Computed values

| crystal | space group | method | density [g/cm³] | energy above competing phases [meV/atom] | cohesive energy [eV/atom] |
|---|---|---|---|---|---|
| CrTaO4 | I41md | r²SCAN | 7.56 | -17 | 6.64 |